crystal	space group	case	theory	result
In$_7$Si$_2$	P2$_1$/m	-	r2SCAN	density ρ 6.19 g/cm³; cohesive energy of the solid 2.90 eV per atom; density of states at the Fermi level 0.31 per eV per atom
NbFe2Rh3	P-4m2	-	r2SCAN	density ρ 10.37 g/cm³; decomposition energy (negative if stable) 44 meV/atom; cohesive energy of the solid 5.69 eV per atom; density of states at the Fermi level 0.59 per eV per atom
Ca$_2$RuIn	P3m1	-	r2SCAN	density ρ 4.58 g/cm³; decomposition energy (negative if stable) 87 meV/atom; cohesive energy of the solid 3.48 eV per atom; density of states at the Fermi level 1.02 per eV per atom
CaFeScO$_4$	P2$_1$/c	-	r²SCAN+U	density ρ 4.33 g/cm³; decomposition energy (negative if stable) 14 meV/atom
MgW$_2$CoP$_4$	Pnnm	-	r²SCAN+rVV10	density ρ 7.98 g/cm³; decomposition energy (negative if stable) 139 meV/atom; cohesive energy of the solid 5.14 eV per atom; density of states at the Fermi level 0.13 per eV per atom
Ti3W4B8	P42mc	-	PBEsol	density ρ 10.92 g/cm³; decomposition energy (negative if stable) 12 meV/atom; density of states at the Fermi level 0.26 per eV per atom
AuGaSiO$_5$	Pmma	-	r²SCAN+rVV10	density ρ 6.31 g/cm³; decomposition energy (negative if stable) 74 meV/atom; cohesive energy of the solid 5.04 eV per atom
Hf$_2$Pd	I4/mmm	spin-restricted	r2SCAN	density ρ 13.31 g/cm³; cohesive energy of the solid 6.12 eV per atom; density of states at the Fermi level 0.574 per eV per atom
CrGa$_4$Ge	P222$_1$	-	r2SCAN	density ρ 5.98 g/cm³; decomposition energy (negative if stable) 62 meV/atom; cohesive energy of the solid 3.15 eV per atom; density of states at the Fermi level 0.15 per eV per atom
Cs$_2$ErInBr$_6$	P2$_1$/c	-	HSEsol	density ρ 4.39 g/cm³; decomposition energy (negative if stable) 13 meV/atom
NbCuAu3As3	Cm	-	r²SCAN+rVV10	density ρ 11.39 g/cm³; decomposition energy (negative if stable) 50 meV/atom; cohesive energy of the solid 4.15 eV per atom; density of states at the Fermi level 0.19 per eV per atom
LiMo$_4$Co$_5$Ge$_5$	I-4	-	r²SCAN+rVV10	density ρ 8.12 g/cm³; decomposition energy (negative if stable) -24 meV/atom; cohesive energy of the solid 4.90 eV per atom
Ru$_3$Ge$_2$	P4$_1$32	-	r2SCAN	density ρ 10.46 g/cm³; decomposition energy (negative if stable) 498 meV/atom; cohesive energy of the solid 5.05 eV per atom; density of states at the Fermi level 0.57 per eV per atom
Ba$_3$BiSnO$_4$	P4/nmm	-	r2SCAN	density ρ 6.50 g/cm³; decomposition energy (negative if stable) 236 meV/atom; cohesive energy of the solid 4.61 eV per atom; density of states at the Fermi level 0.31 per eV per atom
NdAlBi$_2$	P2$_1$/c	-	r²SCAN+rVV10	density ρ 8.51 g/cm³; decomposition energy (negative if stable) 41 meV/atom; density of states at the Fermi level 0.24 per eV per atom
BaYCuFeO5	P4/nmm	-	r²SCAN+U	density ρ 6.15 g/cm³; decomposition energy (negative if stable) 9 meV/atom
BaCaPd$_2$O$_5$	P2$_1$	-	r2SCAN	density ρ 6.05 g/cm³; decomposition energy (negative if stable) 77 meV/atom; cohesive energy of the solid 4.67 eV per atom
ScVMoO$_7$	P-1	-	r²SCAN+rVV10	density ρ 3.37 g/cm³; decomposition energy (negative if stable) 46 meV/atom; cohesive energy of the solid 6.21 eV per atom
TlBiSe$_2$	R-3m	-	r²SCAN+rVV10	density ρ 8.05 g/cm³; decomposition energy (negative if stable) -48 meV/atom; cohesive energy of the solid 3.08 eV per atom
Mg$_2$WSe$_4$	P-4m2	-	r²SCAN+rVV10	density ρ 5.77 g/cm³; decomposition energy (negative if stable) 277 meV/atom; cohesive energy of the solid 4.09 eV per atom; density of states at the Fermi level 0.43 per eV per atom
YCoC	P4$_2$/mmc	-	r2SCAN	density ρ 5.80 g/cm³; decomposition energy (negative if stable) -42 meV/atom; cohesive energy of the solid 5.86 eV per atom; density of states at the Fermi level 0.33 per eV per atom
Ca$_2$WAl	P-1	-	r2SCAN	density ρ 4.00 g/cm³; decomposition energy (negative if stable) 99 meV/atom; cohesive energy of the solid 3.99 eV per atom; density of states at the Fermi level 0.68 per eV per atom
Y3MgSn2	Pmmn	-	r2SCAN	density ρ 5.28 g/cm³; decomposition energy (negative if stable) 56 meV/atom; cohesive energy of the solid 4.12 eV per atom; density of states at the Fermi level 0.42 per eV per atom
La4CuP4O	R-3m	-	r²SCAN+rVV10	density ρ 5.38 g/cm³; decomposition energy (negative if stable) 105 meV/atom; cohesive energy of the solid 5.61 eV per atom; density of states at the Fermi level 0.58 per eV per atom
TiP$_3$N$_6$	Pca2$_1$	-	r²SCAN+rVV10	density ρ 3.29 g/cm³; decomposition energy (negative if stable) -25 meV/atom; cohesive energy of the solid 5.26 eV per atom
NiMnTi2N4	P4/mmm	-	r2SCAN	density ρ 5.98 g/cm³; decomposition energy (negative if stable) 33 meV/atom; cohesive energy of the solid 5.66 eV per atom; density of states at the Fermi level 0.18 per eV per atom
Ba$_3$Sb$_2$P$_4$	P2$_1$/c	-	r2SCAN	density ρ 4.69 g/cm³; decomposition energy (negative if stable) 70 meV/atom; cohesive energy of the solid 3.65 eV per atom
Ac$_2$PtBiSb	P-6m2	-	r²SCAN+D4	density ρ 10.06 g/cm³; decomposition energy (negative if stable) 61 meV/atom; density of states at the Fermi level 0.01 per eV per atom
In$_2$B$_3$	Fm-3	-	r2SCAN	density ρ 4.74 g/cm³; decomposition energy (negative if stable) 408 meV/atom; cohesive energy of the solid 4.27 eV per atom; density of states at the Fermi level 0.14 per eV per atom
YCu$_5$O$_4$	P2/c	-	r²SCAN+rVV10	density ρ 5.84 g/cm³; decomposition energy (negative if stable) 62 meV/atom; cohesive energy of the solid 4.96 eV per atom
Mg$_4$TaN$_4$	P-1	-	r2SCAN	density ρ 5.24 g/cm³; decomposition energy (negative if stable) 54 meV/atom; cohesive energy of the solid 4.86 eV per atom
HgGa6SnAs8	F-43m	-	r²SCAN+rVV10	density ρ 5.80 g/cm³; decomposition energy (negative if stable) 44 meV/atom; cohesive energy of the solid 3.22 eV per atom; density of states at the Fermi level 0.01 per eV per atom